Task: estimate the r2SCAN+SOC result for As1 Cd4 I2 Sb1 in I4̄, #82.
Answer: ΔH_mix relative to Cd₂AsI (I4̄2d) and Cd₂SbI (I4̄2d) 1.800 meV atom⁻¹